* rhombohedral CdPb2GeTe4 (R-3m): G0W0 with spin-orbit coupling calculated band gap 0.49 eV
* trigonal Ta2Ca4O9 (P-3c1): r2SCAN, Reuss's bound at 300 K Reuss bulk modulus at 300 K by r2SCAN 121.1 GPa
* MgCd3Se4 (P-43m): r2SCAN+rVV10 energy of formation -0.91 eV per atom
* Ga3OCl5 (P-1): r²SCAN volume 26.7 Å³ per atom
* CuSi2 (Fm-3m): r²SCAN energy of formation 0.25 eV per atom
* 2H-NbLiSe2 (P63/mmc), temperature: 300: r²SCAN lattice thermal conductivity in its best direction at 300 K by the Boltzmann equation in r2SCAN 12.20 W/(m K), mean lattice thermal conductivity with one isotope of each element at 300 K by the Boltzmann equation in r2SCAN 9.43 W/(m K), share of the heat-carrying phonons' scattering that is by four-phonon collisions at 300 K by the Boltzmann equation in r2SCAN 8.1 %, free path beyond which half of the heat is carried at 300 K by the Boltzmann equation in r2SCAN 27.1 nm, lattice thermal conductivity along a at 300 K by the Boltzmann equation in r2SCAN 12.20 W/(m K), lattice thermal conductivity along b at 300 K by the Boltzmann equation in r2SCAN 12.20 W/(m K)
* monoclinic AlZnSiN3 (P21): HSE calculated least direct gap 5.13 eV, density 4.36 g/cm³, energy above competing phases 5 meV/atom
* HgZnGeS4 (I-4): r2SCAN+rVV10 shear modulus 21 GPa, Young's modulus 55 GPa
* trigonal LuSi3O (P-3m1): HSE calculated band gap 1.39 eV
* ReGaSi (P4/nmm): r²SCAN net moment 0.00 μB per atom
* triclinic IrMnP8 (P-1): GGA-PBEsol density 5.60 g/cm³, energy above competing phases 56 meV/atom
* trigonal Ga6N5 (P3m1): r2SCAN, for the best-conducting or the mean polarisation photon energy at which transitions between bands give an ε2 of 1 for the best-conducting or the mean polarisation 0.56 eV, energy of the lowest plasmon for the best-conducting or the mean polarisation 1.94 eV